First-principles data

Within PBE0, Mg on B's site next to O on N's site in BN in F-43m is found to have a binding energy (positive if they attract) (Mg_B(-1) + O_N(+1) → Mg_B–O_N(0)) of 1.94 eV. A missing Si atom (VSi) in AgCuSiTe4Zn in I-4, #82 (Δμ at the growth limit of lowest defect ΔHf) was studied in r2SCAN+rVV10 with HSE06 band edges (remark: further charges may be stable), where its formation energy with Fermi level at valence band top (charge -2) equals 2.71 eV, its formation energy with Fermi level at valence band top (charge -3) equals 3.71 eV and its formation energy with Fermi level at valence band top (charge -4) equals 5.11 eV. a (011)-oriented AlRu6Si5 surface in Immm, #71 (terminated by a half layer of Ru over Si, Ru, Si and Ru) was studied in r²SCAN, where its work function equals 4.33 eV. Within r²SCAN, a neutral missing Ta atom (VTa) in ditantalum silicide in I4/mcm, #140 (in the tantalum-rich limit) is found to have a formation energy of 3.27 eV.